With HSE, we obtain for Al on the Ga site paired with a N self-interstitial (Al(Ga)–N(i)) in wurtzite GaN in P63mc, #186 (charge +2, spin 1/2, about C1 symmetry, nucleus: Ga with 4 N at 1.88 to 2.12 Å, 2.62 Å from the atom with the most spin) (remark: the isotropic part lacks core polarization) a smallest-magnitude principal value of the ⁶⁹Ga hyperfine tensor of 23.0 MHz, a gallium-69 hyperfine parameter along the principal axis of second-strongest coupling of 24.2 MHz and a ⁶⁹Ga principal hyperfine coupling constant (largest in magnitude) of 60.8 MHz.
With HSE, we obtain for a vacant Ga site (VGa) in β-Ga2O3 (charge +2, spin 3/2, on the Ga site with 4 O at a mean 1.84 Å, about C1 symmetry, nucleus: Ga with 6 O at 1.85 to 2.22 Å, part of the defect, 3.5 Å from the atom with the most spin) (remark: a lower, rearranged state exists; the state is in doubt; the ground state is unsure; the isotropic part lacks core polarization) a smallest-magnitude principal value of the ⁶⁹Ga hyperfine tensor of -38.4 MHz, a gallium-69 hyperfine parameter along the principal axis of second-strongest coupling of -39.1 MHz and a ⁶⁹Ga principal hyperfine coupling constant (largest in magnitude) of -41.4 MHz.